* KTlHgF6 [P312]: DFT-r2SCAN Tl–F nearest-neighbor distance 2.18 Å, Hg–F nearest-neighbor distance 2.31 Å, K–F nearest-neighbor distance 2.67 Å